Computed values

| crystal | space group | method | remark | density of states within about 0.4 eV of the Fermi energy [states/eV per atom] |
|---|---|---|---|---|
| Ag8Si | C2/m, monoclinic | LDA | doubtful | 0.272 |